Calculated properties

Calculations on a neutral Ge monovacancy (VGe) (site 3 of 4) in Ge₃Si₂ [I4̄m2] (supercell size: 30 atoms, chemical potential limit: Ge-rich) with r2SCAN yield a defect formation enthalpy ΔHf of 3.28 eV.
Calculations on a neutral Ga-on-Mn antisite defect (GaMn) in Mg₂MnGaN₄ [Pmn2₁] (pure-element reservoirs, 32-atom supercell) with r2SCAN yield a defect formation enthalpy ΔHf of 1.38 eV.
Calculations on a neutral Ag monovacancy (VAg) (4-fold site) in Ba₂Ag₆As₅ [I4/mmm] (pure-element reservoirs, 26-atom supercell) with PBEsol yield a defect formation enthalpy ΔHf of 0.21 eV.
Calculations on a neutral Y monovacancy (VY) in Y₃NiIn₃Si₂ [P31m] (pure-element reservoirs, 27-atom supercell) with LDA (remark: doubtful: it includes the strain energy of another functional's geometry) yield a defect formation enthalpy ΔHf of 3.30 eV.